Calculated properties

formula & space group & theory & volume [Å³/atom] \\
\hline
RuYGeH & No. 129 & r2SCAN & 15.2 \\
CuLiO$_{2}$ & No. 14 & r²SCAN+U & 8.9 \\